Simulation summary

(0001) face of β-Si3N4 bearing 6.0 NH2 and 6.0 NH per 100 Å², reaction N-H* + PO(OMe)3 → N-PO(OMe)2* + MeOH (first ligand exchange), 1.50 nm² cell by r²SCAN+rVV10 (remark: charges from the smooth valence density) → atoms-in-molecules (Bader) charge on the reacting nitrogen in the activated complex -1.78 e, atoms-in-molecules (Bader) charge on the reacting hydrogen in the activated complex 0.56 e, atoms-in-molecules (Bader) charge on the reacting phosphorus in the activated complex 3.50 e, atoms-in-molecules (Bader) charge on the reacting oxygen in the activated complex -1.19 e
adsorbate-free InN(11-20), reaction Ga(C2H5)3(g) → Ga(C2H5)2* + C2H5* (dissociative adsorption; Ga(C2H5)2 goes to the N atom and C2H5 to the In atom) at two bonded surface atoms (bare In and bare N), 1.40 nm² cell by r²SCAN+rVV10 → net charge of the reacting N atom from Bader analysis of the transition state -1.57 e, net charge of the reacting In atom from Bader analysis of the transition state 1.51 e, net charge of the reacting Ga atom from Bader analysis of the transition state 1.37 e, net charge of the reacting C atom from Bader analysis of the transition state -0.47 e
TiN(111) where the next N layer is entirely NH, reaction N-H* + AlMe2(OiPr) → N-AlMe(OiPr)* + CH4 (first ligand exchange), 0.93 nm² cell by r²SCAN+rVV10 → net charge of the reacting N atom from Bader analysis of the transition state -1.80 e, net charge of the reacting H atom from Bader analysis of the transition state 0.34 e, net charge of the reacting Al atom from Bader analysis of the transition state 2.48 e, net charge of the reacting C atom from Bader analysis of the transition state -0.53 e
H-covered GaN(000-1), reaction InCH3(g) + H* → InH(CH3)* (insertion in a surface bond) at a surface N atom, H on three top atoms in four, 1.05 nm² cell by r²SCAN+rVV10 → net charge of the reacting N atom from Bader analysis of the transition state -1.56 e, net charge of the reacting H atom from Bader analysis of the transition state -0.09 e, net charge of the reacting In atom from Bader analysis of the transition state 0.98 e